| crystal | space group | system | method | remark | result |
|---|---|---|---|---|---|
| NaSnS₂ | R3̄m, no. 166 | r²SCAN geometry | DFT-PBEsol | the lattice has imaginary phonons at 295 K in one or more functionals | mean Fermi velocity 4.06 ×10⁵ m/s |
| atomic F adsorbed on Si0.5Ge0.5(100)-(2×1), with one Cl on each dimer atom | - | adsorbate loading of 0.82 per nm² | r²SCAN+rVV10 | not checked against measurements; one random arrangement of the alloy; a bond of the surface opens | adsorption energy (negative if bound) -4.04 eV; adsorption energy (against half a free F2 molecule) -3.18 eV |
| low quartz (SiO₂) | - | C-Na pair (C_O–Naᵢ), charge state -1 | DFT (r2SCAN) | such values missed their lab check | initial-state Si 2p binding-energy shift from the perfect crystal (one atom 3.3 Å from the defect's centre) -1.74 eV; initial-state O 1s binding-energy shift from the perfect crystal (one atom 3.4 Å from the defect's centre) -1.13 eV; initial-state Si 2p binding-energy shift from the perfect crystal (one atom 3.7 Å from the defect's centre) -1.77 eV; initial-state O 1s binding-energy shift from the perfect crystal (one atom 3.9 Å from the defect's centre) -1.16 eV; initial-state Si 2p binding-energy shift from the perfect crystal (one atom 4.0 Å from the defect's centre) -2.19 eV; initial-state O 1s binding-energy shift from the perfect crystal (one atom 4.1 Å from the defect's centre) -0.94 eV |
| tetragonal (P42/nmc) HfO2 with Gd on 3.12% of the cation sites and Nb on 3.12% of the cation sites | - | stress-free, one quasi-random Hf30GdNbO64 cell | r²SCAN+rVV10 | - | effective coordination number of Gd 7.7; mean bond length of Gd 2.324 Å; effective coordination number of Hf 6.6; mean bond length of Hf 2.137 Å; effective coordination number of Nb 4.2; mean bond length of Nb 1.915 Å |
| regular Hf-O bond near the a-HfO₂/a-InGaZnO₄ interface | - | 2.4 Å into the amorphous HfO2 from interface 1, total charge 0, reaction: among the atoms of Hf-O + H2, a step that breaks O-H, Hf-H, Hf-O, Hf-H, Hf-O, Hf-O, Hf-O and Hf-O and forms Zn-O, O-Hf, O-H, Hf-O, Hf-O, Hf-O and O-H | RPBE | one path at one site in one model; an end point may not be fully relaxed; not checked against measurements | energy of the initial state relative to the neutral site alone and H2 in the gas 1.90 eV |
| Mn at the Σ27 (115)[1-10] symmetric tilt grain boundary in fcc Cu | - | 1.0 solute atoms per nm² | DFT-PBEsol | the same calculation in r2SCAN missed its lab check; may depend on the cell's size | segregation energy from its most stable site in bulk Cu (negative if bound) (most stable site) -0.19 eV |
| aqueous conversion of [Co(NCS)(H2O)5]⁺ (octahedral, quartet, ligand bound by 1 N) to [Co(NCS)(H2O)4]⁺ (trigonal bipyramidal, quartet, ligand bound by 1 N) | - | balanced by liquid water; ligand, in any protonation state: thiocyanate | ωB97M-V/SMD//B3LYP-D4 with no outer waters | not checked against measurements | standard Gibbs energy change at 25 °C 17.5 kJ/mol |
| zinc-blende AlAs | F-43m | interstitial Ti | DFT (r2SCAN) | the spin is unsure; a lower state may be missing | unpaired electrons (charge +2) 2; unpaired electrons (charge +1) 3; local moment on the Ti atom (charge +2, in its PAW sphere) 1.44 μB; local moment on the Ti atom (charge +1, in its PAW sphere) 1.85 μB |
| amorphous HfO₂ with 6.7 OH per 100 Å² of surface | - | reaction C6H6N* + H* → aniline at a full inhibitor layer of aniline (bound by aniline + OH* → C6H6N* + H2O; 4.2 per nm²), 1.19 nm² surface unit cell | transition-state theory on r²SCAN+rVV10 | this method missed its lab check on layers' densities and losses; a higher saddle may lie on the way; an unconfirmed saddle; one patch of a glass that a learned potential made; with estimated vibrations | Arrhenius activation energy of the forward reaction (250 °C) 0.72 eV; log10 of the prefactor of the forward reaction in s⁻¹ (250 °C) 13.5; log10 of the rate constant of the forward reaction in s⁻¹ (250 °C) 6.5; log10 of the reverse rate constant in s⁻¹ (250 °C) 2.8 |
| wz-AlN:Mg,Ti with 25% Mg and 25% Ti as percentages of all cation sites | - | σ = 0, single SQS configuration, Al₂₄Mg₁₂Ti₁₂N₄₈ | DFT (LDA) | - | longitudinal sound speed along c at open circuit 8.29 km/s |
| Co | P6₃/mmc, no. 194 | freestanding 0.2-nm-thick (0001)-oriented thin film, 1-atomic-layer slab, [112̄0] transport direction, 300 K | RPBE on rescaled PBEsol geometries | not checked against measurements | ballistic conductance per width 7.88 G₀/nm; ballistic conductance per cross-sectional area 3.01 ×10¹⁵ S/m²; ratio to the bulk's ballistic conductance per area 2.82; ratio to the bulk's conductivity (at the same constant relaxation time) 2.98; share of the ballistic conductance in the majority spin channel 22 % |
| elementary step CCH₂OH* + O* → CCHOH* + OH* on Ru(0001) | - | - | optB88-vdW//rev-vdW-DF2 | the same calculation in rev-vdW-DF2 missed its lab check | activation barrier from the separately adsorbed reactants 1.41 eV |
| P4mm PbTiO₃(001) ferroelectric capacitor with RuO₂-terminated SrRuO₃(001) top and bottom electrodes in short circuit | - | 17 cation planes thick, ending in PbO, cubic perovskite SrRuO3 strained to fit the film, abrupt single-domain model, with Sr in place of all the outermost cations at its top interface, polarized away from the top interface, at the interface that the polarization points away from | r²SCAN+rVV10 | not checked against measurements | areal density of contacts from the film's Sr to the electrode's Ru 26.6 per nm²; shortest length of contacts from the film's Sr to the electrode's Ru 3.47 Å; mean length of contacts from the film's Sr to the electrode's Ru 3.47 Å; areal density of contacts from the film's Sr to the electrode's Sr 6.6 per nm²; shortest length of contacts from the film's Sr to the electrode's Sr 4.15 Å; mean length of contacts from the film's Sr to the electrode's Sr 4.15 Å |
| NH₂/OH/NH-terminated amorphous Si₂N₂O (1.7, 3.4 and 3.4 groups/nm², respectively) | - | reaction O-H* + MoF6 → O-MoF5* + HF, cell footprint 1.18 nm², gas pressure set to 10 Pa | transition-state theory on HSE06-D3(BJ)//r²SCAN+rVV10 | r2SCAN+rVV10 missed its lab check on sticking probabilities; includes a surface proton's move; its edge-sharing tetrahedra may be unusually reactive; one patch of a glass that a learned potential made; the slab has a lower form | Arrhenius activation energy of the reaction from the adsorbed state (250 °C) 0.78 eV; log10 of the rate constant of the reaction from the adsorbed state in s⁻¹ (250 °C) 5.6 |
| an adlayer of NH on Si-terminated C54-TiSi2(111) | - | 1.36 nm² cell | optB88-vdW//rev-vdW-DF2 | not checked against measurements; lies above a mixture of thinner and denser layers in rev-vdW-DF2 | mean formation energy per adsorbate (6.6 per nm², against NH3(g) and H2(g)) -0.55 eV |
| rhombohedral ScF₃ | R3̄c, no. 167 | - | rev-vdW-DF2 | not checked against measurements; has imaginary modes | harmonic free energy of formation at 200 °C (from solid Sc and F2 gas at 1 bar) -3.764 eV/atom; harmonic free energy of formation at 300 °C (from solid Sc and F2 gas at 1 bar) -3.705 eV/atom; harmonic free energy of formation at 400 °C (from solid Sc and F2 gas at 1 bar) -3.648 eV/atom |
| amorphous In-Ga-Zn-O (In:Ga:Zn = 3:1:2) | - | O atom (bonded to 4 In; 2.96 Å from the defect) at interstitial H (charge -1; as H on metal; nearest metals Ga at 1.8 Å, In at 1.8 Å, Zn at 2.9 Å, In at 3.0 Å and In at 3.3 Å) | DFT (r2SCAN) | not checked against measurements; a learned potential made the glass; usually not the lowest form at this charge; without the cell's charged background, about 0.2 eV higher per unit of positive charge; with the core hole its sign may differ | initial-state O 1s binding-energy shift (relative to its element's mean in the defect-free film) 0.06 eV; initial-state O 1s binding-energy shift (relative to the same atom without the defect) -0.06 eV |
| Mo(110) carrying one adatom | - | reaction Mo* + 3 Hacac(g) → Mo(acac)3(g) + 1.5 H2(g) at the added Mo atom (originally bonded to 4 Mo), surface unit cell of 1.75 nm² | rev-vdW-DF2//r²SCAN+rVV10 | not checked against measurements | overall reaction energy per atom removed -1.22 eV |
| amorphous Si₂₈B₆P₄O₇₅ (BPSG, 3 B : 2 P : 14 Si) | - | reaction P=O + H2O → P(OH)-OH of one molecule with one P=O bond, one reaction site chosen for a low transition state: 1.45 Å double bond, attacked P 4-fold coordinated by O, doubly bonded O coordinated to 1 P | rev-vdW-DF2 on r²SCAN+rVV10 geometries | the same calculation in r2SCAN+rVV10 missed its lab check on reaction energies; the glass is a bond-switching model | reaction energy (from the free gas and the empty glass, negative if favourable) 0.36 eV |
| CH₂CCHCCH/IrAl(110) with mixed Al/Ir termination | - | - | optB88-vdW//rev-vdW-DF2 | the same calculation in rev-vdW-DF2 missed its lab check | adsorption energy (negative if bound) -3.39 eV; formation energy (against CH4(g) and H2(g)) 5.85 eV |
| gaseous ReI | - | name: rhenium monoiodide | ωB97M-V//ωB97X-D3(BJ) | a ground state's spin is unsure | electronic energy of the quintet relative to the septet 0.01 eV |
| the gas-phase dissociation GeMe3(CF3) → GeMe3 + CF3 | - | - | PBE0-D3(BJ)//ωB97X-D3(BJ) | not checked against measurements | bond dissociation energy at 0 K 3.37 eV |
| bare, unpassivated (110) RuAl | - | Mo atom (bonded to 5 Cl, and to Al of the surface) of intact adsorbed MoCl5, coverage = 1.00/nm2 | RPBE ΔSCF on r²SCAN+rVV10 geometries | its lab check passed, but had no case like this; its calibration, in a metal, may not carry over; at best metastable, as a reacted form is lower; about the mean of a spin-split line; less sure for a transition metal in a compound | core-level Mo 3d5/2 binding energy (from the Fermi level, calibrated to one measured line) 228.59 eV |
| a free-standing (100) film of 8 cation layers cut from tetragonal (P42/nmc) ZrO2 | - | indexed on a 3.6 × 3.6 × 5.2 Å cell, with 3 NH3 taken up on each face per 37 Å² cell | r²SCAN+rVV10 | not checked against measurements; some molecules are loosely bound and turn easily; sensitive to the arrangement of H; the k-mesh can miss a band edge | ionisation energy (mean of both faces) 4.87 eV; electron affinity (mean of both faces) 0.94 eV; calculated band gap (counting any surface states) 3.93 eV |
| SiH₃N(CH₃)₂ adsorbate on W(110) | - | - | detailed balance with unit sticking on RPBE//rev-vdW-DF2 | the same calculation in rev-vdW-DF2 missed its lab check on binding energies | log10 of the desorption rate constant in s⁻¹ (200 °C) -2.4; log10 of the desorption rate constant in s⁻¹ (300 °C) 1.4; log10 of the desorption rate constant in s⁻¹ (400 °C) 3.9 |
| gaseous Ge(SiH3)3 | - | name: tris(silyl)germanium | binary-encounter-Bethe (BEB) theory on Hartree-Fock orbitals with an ωB97M-V threshold | not checked against measurements | total electron-impact ionization cross section at 8 eV 0.0843 Å²; total electron-impact ionization cross section at 10 eV 0.518 Å²; total electron-impact ionization cross section at 12 eV 1.50 Å²; total electron-impact ionization cross section at 15 eV 3.86 Å²; total electron-impact ionization cross section at 20 eV 8.23 Å²; total electron-impact ionization cross section at 30 eV 13.9 Å² |
| benzotriazole adsorbed on bare anatase TiO2(101) | - | 0.86 intact molecules per nm² | rev-vdW-DF2//r²SCAN+rVV10 | - | adsorption energy (negative if bound) -1.24 eV |
| amorphous In-Ga-Zn oxide (In:Ga:Zn = 2:2:1) | - | O atom (bonded to 2 In and 1 Ga; 1.78 Å from the defect) at interstitial H (charge -1; as a hydroxyl; nearest metals In at 2.6 Å, In at 2.8 Å, In at 2.9 Å, Ga at 3.0 Å and In at 3.1 Å) | HSE06 on r²SCAN geometries | such values missed their lab check; a learned potential made the glass; the structure isn't a minimum in HSE06; metals trap two of the electrons, and in HSE06 such forms are almost never as stable as charge +1; includes a lasting rearrangement of the glass | quadrupole coupling C_Q of ¹⁷O -4.17 MHz |
| GeHF₂-GeH₃ + HO₂⁻ reaction (aqueous Ge-Ge oxidation, cluster model of Ge) | - | 1 M etchant, +3 explicit H2O, multi-step oxidation | ωB97M-V/C-PCM//B3LYP-D4 | this method missed its lab check; the change with temperature is unreliable; probably too high, as this functional overestimates saddles with a long O-O bond; ωB97M-V's barriers for Ge and SiGe are far above those from measured etch rates | log10 of the Eyring rate per bond in s⁻¹ (80 °C, 1 mol/L of etchant) -2.0 |
| COOH/NiSi(111) with mixed Ni/Si termination | - | - | rev-vdW-DF2 | this method missed its lab check | formation energy (against H2O(g), CH4(g) and H2(g)) 1.04 eV |
| wurtzite GaN with Mg on 12.5% of the cation sites and Zr on 12.5% of the cation sites | - | stress-free, one quasi-random Ga36Mg6Zr6N48 cell, lowest unconstrained path found for polarization reversal in 48 formula units | DFT-PBEsol | not checked against measurements | switching barrier 82.1 meV per formula unit |
| InGaZnO₄ in a low-density amorphous state at 5.53 g/cm³ | - | O atom (neighbours Ga at 1.86 Å (which has 4 O), Ga at 1.89 Å (3 O), Zn at 2.11 Å (3 O), Zn at 2.11 Å (4 O); 3.13 Å from the defect) at an O vacancy holding one H (charge -1; as H on metal; the missing O was bonded to 3 In and 1 Ga; nearest metals Ga at 1.9 Å, In at 2.6 Å, In at 2.7 Å, In at 3.1 Å and Ga at 3.2 Å) | HSE06 on r²SCAN geometries | such values missed their lab check; a learned potential made the glass; metals trap two of the electrons, and in HSE06 such forms are almost never as stable as charge +1; includes a lasting rearrangement of the glass | quadrupole coupling C_Q of ¹⁷O 4.08 MHz; field-gradient asymmetry η 0.57 |